gas-phase reaction TaCl4(NEt2) → TaCl3(NEt2) + Cl; PBE0-D3(BJ); ΔH_diss(298 K) of the bond: 364.1 kJ/mol; entropy change of the reaction at 298 K and 1 bar: 148 J/(mol K)
amorphous InGaZnO4, O atom (bonded to 2 In and 2 Zn; 3.34 Å from the defect) at an O vacancy (charge +2; the missing O was bonded to 1 In, 1 Ga and 1 Zn; nearest metals In at 1.7 Å, Zn at 2.1 Å, Zn at 3.0 Å, Ga at 3.1 Å and Ga at 3.4 Å); r2SCAN meta-GGA (remark: such values missed their lab check; a learned potential made the glass; includes a lasting rearrangement of the glass); ¹⁷O C_Q: 3.21 MHz; asymmetry parameter of the nuclear quadrupole interaction: 0.80
methylated amorphous SiO2 with 2.8 Si-CH3/nm² and 1.4 OH/nm² (model of SiOCH), reaction AcOH → OAc* + H* (by O-H scission, opening one of the surface's Si-O bonds; AcOH = acetic acid), 1.45 nm² cell; ωB97M-V//r²SCAN+rVV10 (remark: not checked against measurements; one patch of a glass that a learned potential made; the slab may have a lower form); ΔEr for forming the adsorbed products from the non-interacting reactants: -0.12 eV
epitaxial two-monolayer Cu film constrained to the in-plane lattice of its Rh(111) substrate; DFT (PBEsol) (remark: the added element's arrangement is assumed); work function: 4.66 eV
H-terminated Si(111) (one H per surface Si atom), etch step (*Si)SiBr3 + H2O(g) → *SiH + SiBr3(OH)(g) (H2O breaking the last Si-Si back bond), 1.15 nm² cell; r²SCAN+rVV10; d(Si–H) of the new bond in the product: 1.50 angstrom
S vacancy near the interface of a-Al2O3 on ML MoS2, 1.5 Å into the monolayer MoS2 from interface 2, at a site bonded to 3 Mo; TASK (remark: one site in one model; shallow levels aren't counted; a nearby site is lower; a lower state of another sort isn't counted; a broken-symmetry spin state); equilibrium charge state at EF = E_VBM of monolayer MoS2: 1 e; ground-state defect charge q with εF at the monolayer MoS2 conduction-band minimum: -1 e
asymmetrical 24° grain boundary (-2 -8 10 5)/(-11 5 6 3) of hcp Ru; r²SCAN + Landauer transport (remark: this method missed its lab check); RA product: 0.761 fΩ m²; mean electron reflection probability: 53.7 %; Landauer conductance per unit cross-sectional area: 0.7057 ×10¹⁵ S/m²
gaseous ZrF2Cl, name: chlorodifluorozirconium; binary-encounter-Bethe (BEB) theory on Hartree-Fock orbitals with an ωB97M-V threshold (remark: not checked against measurements; Hartree-Fock's electronic state may differ from DFT's); total electron-impact ionization cross section at 70 eV: 8.46 Å²; total electron-impact ionization cross section at 100 eV: 8.57 Å²; total electron-impact ionization cross section at 200 eV: 7.25 Å²; total electron-impact ionization cross section at 500 eV: 4.50 Å²; total electron-impact ionization cross section at 1000 eV: 2.80 Å²
bare TiN(100), reaction Ru(dmbd)(CO)3 → Ru(CO)3* + dmbd* (Ru(dmbd)(CO)3 = tricarbonyl(2,3-dimethylbutadiene)ruthenium) at a full inhibitor layer of butanethiol (bound by BuSH → C4H9S* + ½ H2; 5.6 per nm²), 1.78 nm² cell, gas at 10 Pa; transition-state theory on r²SCAN+rVV10 (remark: not checked against measurements; from a constrained structure, not a true saddle; its electronic state is in doubt; the final products' energy is unknown; the inhibitors move aside, over an unknown barrier; the reference layer relaxed to a lower form; with estimated vibrations); base-10 logarithm of the per-site net rate in s⁻¹ at 150 °C, assuming no competing reactions: -74.2; base-10 logarithm of the per-site net rate in s⁻¹ at 250 °C, assuming no competing reactions: -60.7; base-10 logarithm of the per-site net rate in s⁻¹ at 350 °C, assuming no competing reactions: -51.4
SiH2Cl2 adsorption on fluorinated β-Ga2O3(010) (2.9 F_t and 8.7 F_br per nm²), coverage 0.73 per nm², reacted: split into SiH2FCl (with F from the surface, unbound) and Cl (on Ga), 1 Si-Cl bond opened; ωB97M-V//r²SCAN+rVV10 (remark: not checked against measurements; the surface is metastable, as it has a lower form; other products may be lower); reactive chemisorption energy, gas-phase reference (negative = exothermic): -1.22 eV
tetragonal (P42/nmc) Hf0.5Zr0.5O2 with S on 3.12% of the anion sites, stress-free, one quasi-random Hf16Zr16O62S2 cell; DFT (PBEsol) (remark: the same calculation in r2SCAN+rVV10 missed its lab check; the tetragonal cell is distorted, and is tetragonal only on average); relative energy (polar Pca2_1 phase = 0): 47.6 meV per formula unit
CH3O* → HCHO* + H* on the Si/Ti-terminated C54-TiSi2(131) surface (lattice parameters a < b < c); harmonic transition-state theory on RPBE//rev-vdW-DF2 (remark: the surface itself rearranges; the barrier may be too low, as DFT didn't follow the whole path); lg(k_fwd/s⁻¹) at 200 °C: -5.8; lg(k_fwd/s⁻¹) at 300 °C: -2.8; lg(k_fwd/s⁻¹) at 400 °C: -0.7; log10(k_rev/s⁻¹) at 300 °C, per site at unit coverages: 4.1
zinc-blende GaP (F-43m), H on P's site, charge +2, H relaxed off the site, no free-carrier scattering; PBEsol (partly with r²SCAN force constants) + T-matrix and Boltzmann transport (remark: the same calculation in r2SCAN missed its lab check on dopants that give free carriers; the defect's scattering is probably a little low; rough, as it's largely extrapolated to long waves; rough, as an atom is too loosely held to be harmonic); lattice part of the thermal conductivity at 300 K with 1 × 10²¹ defects per cm³: 6.59 W m⁻¹ K⁻¹
asymmetric Σ75 CSL boundary (3 -4 0)/(2 -11 10) (52.2°) with N solute atoms in BCC Mo, lowest arrangement found, 1.34 solute atoms per nm²; r2SCAN meta-GGA (remark: not checked against measurements); mean solute segregation energy relative to the most stable bulk Mo site (negative for binding): -2.13 eV
H2 on an isolated monolayer of MoS2, coverage 0.72 per nm², intact; rev-vdW-DF2//r²SCAN+rVV10 (remark: not checked against measurements); E_slab+ads − E_slab − E_ads,free: -0.04 eV
Cl⁻ formation from gaseous NHCl2 by electron-induced ion-pair dissociation, leaving NHCl⁺; CCSD(T)//ωB97X-D3(BJ) (remark: not checked against measurements; a ground state's spin is unsure); thermochemical reaction threshold ΔE(0 K): 8.96 eV